Simulation summary

[harmonic transition-state theory on rev-vdW-DF2] (CH3)2NNH2(a) → N(CH3)2(a) + NH2(a) on Mo(110) precovered with 10.7 × 10¹⁴ NH/cm², 1.12 nm² cell (remark: this method missed its lab check on clean surfaces' barriers; any barrier to entering the layer is left out; may be too fast, as any rise to the separated fragments isn't counted; further bonds break past the saddle): log10 of the reaction probability per collision from the gas (300 °C, if the layer doesn't block it) = -4.3
[harmonic transition-state theory on optB88-vdW//rev-vdW-DF2] RhCl(CO)2* → Rh(CO)2* + Cl* on Rh(211) precovered with 7.5 O/nm², 1.07 nm² cell (remark: the same calculation in rev-vdW-DF2 missed its lab check on clean surfaces' barriers; the barrier may be too high, as the path starts above the reactants' lowest state; the layer rearranges into a higher form than its reference, and a lower one may exist; may be too fast, as any rise to the separated fragments isn't counted): log10 of the reaction probability per collision from the gas (300 °C, if the layer doesn't block it) = 0.0